r2SCAN+D3(BJ) gives γ-N<sub>4</sub>Si<sub>3</sub> (biaxially strained by -1.5% in the (001) plane) a strain-induced change in total energy of 7.736 meV atom⁻¹ and an avg. in-plane stress (+ = tension) of -10.20 GPa.
GGA-PBEsol predicts that Cu<sub>2</sub>HfS<sub>4</sub>Zn in I-4, #82 (under uniaxial strain of +2% in the [110] direction) has a strain-induced change in total energy of 1.348 meV atom⁻¹ and an applied uniaxial stress (σ > 0 for tension) of 1.178 GPa.
GFN1-xTB (tight binding) predicts that GaAl7As8 in P-4m2 (+3% biaxial strain in the (001) plane) has a strain-induced change in total energy of 8.546 meV atom⁻¹ and an avg. in-plane stress (+ = tension) of 1.981 GPa.
PET-OMat-S (machine-learned potential) predicts that t-O<sub>2</sub>Zr (+4.5% shear, axes [001] and [100]) has a strain-induced change in total energy of 1.205 meV atom⁻¹ and a tangential stress of 0.695 GPa.
GGA-PBEsol predicts that Si in C2/m, #12 (under uniaxial strain of +2.4% in the [100] direction) has a strain-induced change in total energy of 4.266 meV atom⁻¹ and an applied uniaxial stress (σ > 0 for tension) of 2.806 GPa.
vdW-DF-cx predicts that hexagonal Na<sub>3</sub>Sb in P6<sub>3</sub>/mmc, #194 (under uniaxial strain of +2% in the [1-100] direction) has a strain-induced change in total energy of 1.119 meV atom⁻¹ and an applied uniaxial stress (σ > 0 for tension) of 0.687 GPa.
BLYP gives a sheet of Fe<sub>2</sub>STe (+4.8% in-plane uniaxial strain perpendicular to the shortest lattice vector) (remark: doubtful) a strain-induced change in total energy of 33.95 meV atom⁻¹ and a σ<sub>2D</sub> (uniaxial, tensile positive) of 3.492 N/m.
PET-OMat-S+D3(BJ) (machine-learned potential) predicts that AlN<sub>5</sub>Sc<sub>3</sub>Y in Cm, #8 (biaxially strained by +1% in the (010) plane) has a strain-induced change in total energy of 2.432 meV atom⁻¹ and an avg. in-plane stress (+ = tension) of 3.300 GPa.